Au(C3H4N2)(OH)(H2O)2²⁺ (aq), square planar, singlet, ligand bound by 1 ring N, protonated at ring N; ligand, in any protonation state: imidazole
functional: B3LYP-D4/C-PCM with 12 explicit outer waters
average Au–N(ring) bond length: 2.000 Å
mean bond length ⟨Au–OH⟩: 1.965 Å
average Au–O distance to the coordinated water molecules: 2.030 Å
number of solute–outer water hydrogen bonds with the solute as donor: 5
no. of H-bonds accepted from outer H₂O: 1